Computed values

GGA-PBEsol predicts that a single Mo adatom at a close-packed step, with Ti in every second site of its edge, of Mo(110) (remark: the same calculation in r2SCAN+rVV10 missed its lab check on metal adatoms; the adatom is metastable, as it's lower once it enters or rearranges the surface; the added element's arrangement is assumed) has an adsorption energy at the step's foot, from the free atom (negative if bound) of -6.662 eV.